Simulation summary

PBEsol+SOC run on U2Pt2In intermetallic (space group P4/mbm), (100) surface plane, 3.8-Å-thick slab (remark: not the ground state) finished: net magnetization = 0.88 μ_B/atom
r2SCAN+rVV10 run on As2Se3 (space group C2/m), Re-for-As substitution (6-fold site), 1/12 substitution finished: total magnetic moment per cell = 2 μB
PET-OMat-S (machine-learned potential) run on InAgCu6Ni4Sn4 (space group C2/m) finished: modulus of rigidity (Hill average) = 28.71 GPa, Hill-averaged Young's modulus = 78.35 GPa, highest Γ-point phonon frequency of the simulation cell = 225.8 cm⁻¹, Poisson's ratio (Voigt–Reuss–Hill average) = 0.365, longitudinal acoustic velocity (polycrystalline average) = 3.886 km/s, transverse sound velocity v_t of the polycrystalline aggregate = 1.794 km/s
GGA-PBEsol run on potassium gold arsenide K3Au3As2 (space group R-3m) finished: calculated widest band gap in the vicinity of the Fermi level = 0.803 eV, calculated energy separation between the highest filled and lowest empty states = 0.803 eV